Simulation summary

compound, space group, system, theory, remark, result
hexagonal RbGaTe2, "P63/mmc, no. 194", -, DFT (PBEsol), doubtful, D(E) averaged from about 0.2 eV below to about 0.2 eV above EF 0.216 states/eV per atom
rhombohedral B4C2Sn, "R3m, no. 160", -, rev-vdW-DF2, -, D(E) averaged from about 0.2 eV below to about 0.2 eV above EF 0.165 states/eV per atom
Fe5Co3Mn2, P4/mmm, -, DFT (PBEsol), -, D(E) averaged from about 0.2 eV below to about 0.2 eV above EF 0.976 states/eV per atom; electron spin polarization in an energy window around EF 3.69 %; highest spin moment of any atom 2.678 Bohr magnetons
cubic Mo2Ir, "Fm-3m, no. 225", -, DFT (PBEsol), -, D(E) averaged from about 0.2 eV below to about 0.2 eV above EF 1.034 states/eV per atom; avg. Fermi velocity vF 3.637 10⁵ m/s
monoclinic BaCaSi4, "P2/m, no. 10", uniaxial strain ∥ [010]: +2%, DFT (PBEsol), -, D(E) averaged from about 0.2 eV below to about 0.2 eV above EF 0.213 states/eV per atom
orthorhombic W2PtNi, "Pmmm, no. 47", -, DFT (PBEsol), -, D(E) averaged from about 0.2 eV below to about 0.2 eV above EF 0.797 states/eV per atom; avg. Fermi velocity vF 3.560 10⁵ m/s
monoclinic ZrRuGe2Si2, "C2, no. 5", uniaxial strain ∥ [010]: -3%, DFT (PBEsol), "doubtful: the average over energy may be far from the value at the Fermi level itself, and can even change the other way", D(E) averaged from about 0.2 eV below to about 0.2 eV above EF 0.237 states/eV per atom
NbWS4, R3m, at 1.5 GPa, PBE+D3(BJ), -, D(E) averaged from about 0.2 eV below to about 0.2 eV above EF 0.403 states/eV per atom
trigonal Li3Cu3PAs, "P3m1, no. 156", uniaxial strain ∥ [1-100]: +2%, r2SCAN meta-GGA, -, D(E) averaged from about 0.2 eV below to about 0.2 eV above EF 0.046 states/eV per atom
MnP-type platinum monogermanide, -, uniaxial strain ∥ [010]: +2%, LDA (VWN), -, D(E) averaged from about 0.2 eV below to about 0.2 eV above EF 0.291 states/eV per atom
cubic KHgCl3, "Pm-3m, no. 221", at 2 GPa, DFT-LDA, -, D(E) averaged from about 0.2 eV below to about 0.2 eV above EF 0.082 states/eV per atom
tetragonal MgCuAsBr, "P4/mmm, no. 123", -, DFT-LDA, -, D(E) averaged from about 0.2 eV below to about 0.2 eV above EF 0.544 states/eV per atom; avg. Fermi velocity vF 4.825 10⁵ m/s
1T-PtSe2, P-3m1, at 0.5 GPa, DFT-LDA, -, D(E) averaged from about 0.2 eV below to about 0.2 eV above EF 0.256 states/eV per atom; avg. Fermi velocity vF 4.806 10⁵ m/s
NbSSe, P-3m1, on the lattice of MoSSe, DFT-LDA, -, D(E) averaged from about 0.2 eV below to about 0.2 eV above EF 0.837 states/eV per atom
tetragonal Sn2STe, "P4/mmm, no. 123", in the Ge2STe lattice, DFT (PBE), -, D(E) averaged from about 0.2 eV below to about 0.2 eV above EF 0.173 states/eV per atom; avg. Fermi velocity vF 5.403 10⁵ m/s
FePtCo6, P4/mmm, -, DFT (PBEsol), -, D(E) averaged from about 0.2 eV below to about 0.2 eV above EF 1.183 states/eV per atom; electron spin polarization in an energy window around EF -60.11 %; highest spin moment of any atom 2.541 Bohr magnetons
trigonal Si2GeSn, "P3m1, no. 156", -, DFT (PBE), -, D(E) averaged from about 0.2 eV below to about 0.2 eV above EF 0.107 states/eV per atom
trigonal VNbSe2S2, "P3m1, no. 156", -, rev-vdW-DF2, -, D(E) averaged from about 0.2 eV below to about 0.2 eV above EF 0.610 states/eV per atom; electron spin polarization in an energy window around EF -1.25 %; highest spin moment of any atom 0.733 Bohr magnetons
monoclinic Li2VInO4, "P2/m, no. 10", -, DFT (PBEsol), -, D(E) averaged from about 0.2 eV below to about 0.2 eV above EF 0.422 states/eV per atom; electron spin polarization in an energy window around EF 100 %; highest spin moment of any atom 1.832 Bohr magnetons
orthorhombic TiTaN, "Cmmm, no. 65", [100]–[001] shear strain: +5.4%, TPSS, -, D(E) averaged from about 0.2 eV below to about 0.2 eV above EF 0.548 states/eV per atom
tetragonal CoIr2Si6, "I4/mmm, no. 139", -, r2SCAN meta-GGA, -, D(E) averaged from about 0.2 eV below to about 0.2 eV above EF 0.337 states/eV per atom
D019 Ti3In, P63/mmc, -, DFT (PBEsol), doubtful, D(E) averaged from about 0.2 eV below to about 0.2 eV above EF 0.852 states/eV per atom
TiSSe, -, 2D slab, DFT (PBE), -, D(E) averaged from about 0.2 eV below to about 0.2 eV above EF 0.200 states/eV per atom
trigonal NbWS3Se, "P3m1, no. 156", uniaxial strain ∥ [11-20]: +1%, PBE+D3(BJ), -, D(E) averaged from about 0.2 eV below to about 0.2 eV above EF 0.454 states/eV per atom; ΔE vs. the undeformed cell 1.067 meV atom⁻¹; tension-positive uniaxial stress 1.776 GPa